Simulation summary

Calculations on a substrate-free Hf0.5Zr0.5O2 film 12 cation layers thick, cut parallel to the (011) plane of the antipolar Pbca crystal (indexed on a 10.0 × 5.2 × 5.1 Å cell, Hf and Zr in alternate planes, bare) with r2SCAN+rVV10 (remark: not checked against measurements) yield a layer-resolved ECoN, cation layer 7 from the higher-E_vac surface of 6.9, a layer-resolved ECoN, cation layer 8 from the higher-E_vac surface of 6.8, a layer-resolved ECoN, cation layer 9 from the higher-E_vac surface of 6.8, a layer-resolved ECoN, cation layer 10 from the higher-E_vac surface of 6.8, a layer-resolved ECoN, cation layer 11 from the higher-E_vac surface of 6.3 and a layer-resolved ECoN, cation layer 12 from the higher-E_vac surface of 4.7.